AuBi₂Se₂ [P2₁/m, #11]
functional: r²SCAN+rVV10
DOS-weighted average of E − EF over occupied Se 4p states: -2.94 eV

Al₁₆Co₃Y₄ [P4/mmm, #123]
functional: r2SCAN meta-GGA
g(EF): 0.21 per eV per atom

Zn₄AuPt₃Ba₂ [P-4m2, #115]
functional: r2SCAN meta-GGA
average volume per atom: 21.2 Å^3/atom

RbSmHgTe3 [Cmcm]
functional: r²SCAN+rVV10
me* (DOS): 0.27 m_0
Nc at 300 K: 3.5e+18 cm⁻³
energy separation between the two lowest conduction bands: 0.54 eV
hole effective mass: 0.42 m_0
hole DOS mass mdh: 0.64 m_0
valence-band effective DOS at 300 K: 1.3e+19 cm⁻³

Ti₂Sc₂C₃ [C2/m, #12]
functional: r2SCAN meta-GGA
N_3d(EF) of Sc in states/(eV·Sc atom): 0.61
N_3d(EF) of Ti in states/(eV·Ti atom): 0.46
N_2p(EF) of C in states/(eV·C atom): 0.11

VNiPd6 [P4/mmm]
functional: r2SCAN meta-GGA
average volume per atom: 14.3 Å^3/atom

AgLuCsTe₃ [Cmcm, #63]
functional: r²SCAN+rVV10
average volume per atom: 34.2 Å^3/atom

C₁₉H₁₆BrNO [P2₁, #4]
functional: HSE06 hybrid DFT
computed smallest valence-to-conduction band separation at the same k-point: 2.90 eV
computed electronic band gap Eg with SOC included: 2.86 eV